At the DFT (r2SCAN) level, PmUSn3 (space group Pmmn, orthorhombic) shows a volume of 28 Å3/atom.
At the DFT (r2SCAN) level, Hf2VMn3 (space group P63/mmc, hexagonal) shows a volume of 16 Å3/atom.